{"formula": "NbAl3", "sg": "I4/mmm", "case": "D022 structure, under a constant hydrostatic pressure of 8 GPa, in tension along [100], other stresses relaxed, stress and strain counted from the hydrostatic state", "xc": "DFT (PBEsol)", "remark": "not checked against measurements; in r2SCAN an instability sets in before the peak", "theoretical tensile strength, taken at the first true-stress peak [GPa]": 25.2, "engineering tensile strain at peak stress [%]": 14.4}
{"formula": "Cu", "sg": "Fm-3m", "case": "ordered alloy with zirconium at a site fraction x = 1/16 on the copper sublattice, Cu15Zr (neutral, Fmmm), loaded in tension along [110] with the transverse and shear stresses relaxed", "xc": "DFT (r2SCAN)", "remark": "not checked against measurements; earlier instabilities weren't tested", "theoretical tensile strength, taken at the first true-stress peak [GPa]": 3.44, "engineering tensile strain at peak stress [%]": 6.2, "relative change in theoretical tensile strength σth vs. the pure host [%]": -36.7}
{"formula": "Ru", "sg": "P63/mmc", "case": "ordered alloy with platinum at a site fraction x = 1/16 on the ruthenium sublattice, neutral Ru15Pt supercell, space group P-6m2, uniaxial tension along [0001], all other stress components relaxed", "xc": "DFT (PBEsol)", "remark": "not checked against measurements; earlier instabilities weren't tested; the pure host has one before its peak", "theoretical tensile strength, taken at the first true-stress peak [GPa]": 41.1, "engineering tensile strain at peak stress [%]": 12.5, "relative change in theoretical tensile strength σth vs. the pure host [%]": -13.8}
{"formula": "In1 P1", "sg": "F-43m", "case": "ordered alloy with antimony at a site fraction x = 1/8 on the phosphorus sublattice, neutral In8P7Sb supercell, space group F-43m, uniaxial tension along [111], all other stress components relaxed", "xc": "HSE06 on r2SCAN geometries", "remark": "not checked against measurements; a rough estimate, from a coarse k-mesh; earlier instabilities weren't tested", "estimated ideal tensile strength σ_ideal at the r2SCAN peak-stress strain [GPa]": 11.3}
{"formula": "Mo", "sg": "Im-3m", "case": "ordered alloy with silver at a site fraction x = 1/16 on the molybdenum sublattice, charge-neutral Mo15Ag cell with Pm-3m symmetry, uniaxial tensile loading along [100], all other stress components relaxed to zero", "xc": "DFT (r2SCAN)", "remark": "not checked against measurements; earlier instabilities weren't tested", "theoretical tensile strength, taken at the first true-stress peak [GPa]": 23.1, "engineering tensile strain at peak stress [%]": 12.5, "relative change in theoretical tensile strength σth vs. the pure host [%]": -26.9}
{"formula": "Ru1 Si1", "sg": "Pm-3m", "case": "tensile loading in the [221] direction, uniaxial stress state", "xc": "DFT (r2SCAN)", "remark": "this method missed its lab check; in r2SCAN an instability sets in before the peak", "theoretical tensile strength, taken at the first true-stress peak [GPa]": 22.7, "ideal strength normalized by Young's modulus": 0.103}